When a Cd dopant on a Zn site in W2Ir3Zn (P4/mmm, No. 123) (substituted fraction x = 1/4) is calculated with DFT-r2SCAN, the substitution energy E_sub is 1.08 eV.

When the KHgS(001) surface (C2/m, No. 12) (thickness t = 21.3 Å) is calculated with DFT-PBEsol, the computed energy band gap is 1.04 eV.

When the NdRu2Ge2(100) surface (I4/mmm, No. 139) (thickness t = 6.3 Å) is calculated with DFT-r2SCAN, the WF is 4.21 eV.

We ran rVV10 on As substituting for S (site 1 of 7) in Ta2Sn2S7Se (P3m1) (1 in 28) and found that its substitution energy E_sub is 1.75 eV.